formula & space group & case & theory & remark & formation energy [eV per atom] & experimental value \\
\hline
VNiSb & P6$_{3}$/mmc, no. 194 & - & SevenNet-0 (machine-learned potential) & - & -0.03 & - \\
AlSb & Cmcm & - & RPA@r2SCAN & doubtful: it includes the strain energy of another functional's geometry & -0.06 & AlSb (cubic, F-43m): formation enthalpy -50.2 kJ/mol (298 K) \\
SrNiF4 & Cmcm & - & SOGGA & doubtful: it includes the strain energy of another functional's geometry & -2.68 & - \\
Mg$_{2}$RuFeO$_{6}$ & R3, no. 146 & R3 ordering, 77% unlike pairs & PBEsol & doubtful & -1.76 & - \\
FePt$_{6}$Pd & P4/mmm, no. 123 & - & r2SCAN-L & doubtful: it includes the strain energy of another functional's geometry & -0.11 & - \\
copper(II) pyrophosphate & P2$_{1}$/c, no. 14 & - & r2SCAN & - & -1.85 & - \\
LaIrH$_{6}$ & R-3m, no. 166 & - & BLYP & - & -0.49 & - \\
Li$_{2}$InGaSe$_{4}$ & I-42m, no. 121 & - & LDA & - & -0.78 & - \\
TaNb$_{3}$Co$_{2}$Si$_{4}$ & Cm, no. 8 & - & r2SCAN+rVV10 & doubtful: it includes the strain energy of another functional's geometry & -0.69 & - \\
Ti$_{3}$TaCo$_{4}$ & R-3m, no. 166 & - & PBEsol & - & -0.34 & - \\
Pb$_{4}$Zn$_{2}$Se$_{3}$Te$_{3}$ & C2/m, no. 12 & - & optB88-vdW & doubtful: it includes the strain energy of another functional's geometry & -0.39 & - \\
Ba$_{2}$CdO$_{3}$ & Pnma, no. 62 & - & r2SCAN & doubtful & -2.33 & - \\
Zr$_{2}$IrCo & P4/mmm, no. 123 & - & PBEsol & - & -0.56 & - \\
Ca$_{2}$BiI & P3m1, no. 156 & - & PBEsol & - & -1.20 & - \\
Nb$_{8}$Re & I4/mmm, no. 139 & - & PET-OMat-S (machine-learned potential) & - & -0.08 & - \\
Co$_{2}$Pd$_{3}$Ni$_{2}$ & R3m, no. 160 & - & r2SCAN & doubtful: it includes the strain energy of another functional's geometry & 0.07 & - \\
MnAu$_{2}$ & C2/m, no. 12 & - & SevenNet-0 (machine-learned potential) & doubtful: it relaxed to a cell whose proportions differ from the given one's by over 8% & -0.06 & - \\
Pb$_{4}$CdS$_{3}$Se$_{2}$ & I4/mmm, no. 139 & - & MACE-MPA-0 (machine-learned potential) & - & -0.52 & - \\
Sn2Mo2S3Se5 & P3m1 & - & HSE06 & doubtful: it includes the strain energy of another functional's geometry & -0.31 & - \\
MgCd2HgS4 & P3m1 & - & LDA & - & -0.79 & - \\
Pb3Se2Te & P2/m & - & PBEsol & - & -0.47 & - \\
Cu$_{2}$SiS$_{4}$ & I-42m, no. 121 & - & r2SCAN & - & -0.44 & - \\
Ga$_{2}$AlBN$_{4}$ & P-6m2, no. 187 & - & vdW-DF3-opt1 & doubtful: it includes the strain energy of another functional's geometry & -0.36 & - \\
Co$_{2}$PdSe$_{4}$ & P-1, no. 2 & ordered, space group P-1 & MACE-MPA-0 (machine-learned potential) & - & -0.27 & - \\
FeAlGe & P4/nmm & - & PBEsol & - & -0.30 & - \\
Cd$_{2}$GeSiP$_{4}$ & I-4, no. 82 & - & r2SCAN & - & -0.22 & - \\
Cu2SO3 & P21/c & - & SevenNet-0 (machine-learned potential) & - & -0.74 & - \\
In$_{2}$AuSb & Amm2, no. 38 & - & OFR2 & doubtful: it includes the strain energy of another functional's geometry & -0.11 & - \\
Ba$_{2}$IrPtO$_{6}$ & Fm-3m, no. 225 & - & PBEsol & doubtful & -1.52 & - \\
CaAg$_{2}$GeO$_{4}$ & I222, no. 23 & - & PBEsol & - & -1.43 & - \\
ZnMg$_{2}$S$_{3}$ & P3m1, no. 156 & - & PBEsol & - & -1.21 & - \\
Fe$_{2}$KSe$_{2}$ & I4/mmm, no. 139 & - & revTPSS & - & -0.49 & - \\